Simulation summary

Crystal  Symmetry  Case  Method  Remark  Hole mass (harmonic mean over directions) [m_e]
GeSi$_{11}$  R3  -  DFT-LDA  doubtful: the gap is so narrow that the bands may be inverted  0.252
Al$_{2}$BiLaO$_{6}$  Fm$\bar{3}$m  cell parameters taken from LaLuAl$_{2}$O$_{6}$  r2SCAN meta-GGA  doubtful  1.245